CaMo3P [R3m] was studied in DFT-r2SCAN, where its E_form equals -0.31 eV atom⁻¹.
Within DFT-r2SCAN, I4 Si1 [I-42m] is found to have an E_form of -0.43 eV atom⁻¹. As measured, I4 Si1 (Pa-3) has a formation enthalpy of -189.5 kJ/mol (298 K).
Within DFT-r2SCAN, Sc4FeRh3 intermetallic [Im-3m] is found to have an E_form of -0.76 eV atom⁻¹.
Within r2SCAN+U, the calcium titanium oxide Ca4TiO5 [R-3m] is found to have an E_form of -3.13 eV atom⁻¹.
Within DFT-r2SCAN, the barium cobalt nitride BaCo4N2 [Immm] is found to have an E_form of -0.01 eV atom⁻¹.
Within DFT-r2SCAN, Hf2Ni6Ga5 [Pm-3] is found to have an E_form of -0.51 eV atom⁻¹.
Within r2SCAN+rVV10, the mercury indium antimonide HgInSb2 [R-3m] is found to have an E_form of 0.06 eV atom⁻¹.
the lanthanum indium gallium oxide La2InGaO6 [P21/c] (spin-unpolarized) was studied in r2SCAN+U, where its E_form equals -2.94 eV atom⁻¹.
Co3MnSe4 [Cm] was studied in r2SCAN+rVV10, where its E_form equals -0.40 eV atom⁻¹.
Within DFT-r2SCAN, CuHfVO5 [P-1] is found to have an E_form of -2.57 eV atom⁻¹.
InAlSnO4 [P21/m] was studied in r2SCAN+rVV10, where its E_form equals -2.24 eV atom⁻¹.
Within DFT-r2SCAN, FePdAs [I-4m2] is found to have an E_form of -0.11 eV atom⁻¹.
ScNi2Al2Si [P-62m] was studied in DFT-r2SCAN, where its E_form equals -0.67 eV atom⁻¹.
the magnesium scandium sulfide MgSc2S4 [Pbam] was studied in DFT-r2SCAN, where its E_form equals -1.92 eV atom⁻¹.
Within r2SCAN+rVV10, the tin iridium sulfide SnIrS4 [C2/m] is found to have an E_form of -0.48 eV atom⁻¹.
Within DFT-r2SCAN, the indium carbide In2C [Pma2] (spin-unpolarized) is found to have an E_form of 0.04 eV atom⁻¹.
the indium tungsten oxide In3WO6 [P2/c] was studied in DFT-r2SCAN, where its E_form equals -1.65 eV atom⁻¹.
Within DFT-r2SCAN, CrHf3N5 [P-6m2] is found to have an E_form of -1.35 eV atom⁻¹.
Within r2SCAN+U, the dysprosium nickel platinum oxide DyNiPtO4 [C2/c] is found to have an E_form of -1.99 eV atom⁻¹.
C1 O6 Si2 [I41/amd] was studied in DFT-r2SCAN, where its E_form equals -2.45 eV atom⁻¹.
the yttrium rhodium antimonide Y3Rh2Sb3 [C2/m] was studied in DFT-r2SCAN, where its E_form equals -1.15 eV atom⁻¹.
Within DFT-r2SCAN, the actinium bismuth thorium oxide AcBiThO6 [Imm2] is found to have an E_form of -2.64 eV atom⁻¹.
Ba2Ge2Bi [Fmmm] was studied in DFT-r2SCAN, where its E_form equals -0.72 eV atom⁻¹.
Within r2SCAN+U, Fe1 La1 Na1 O6 Tc1 [P21/m] is found to have an E_form of -2.32 eV atom⁻¹.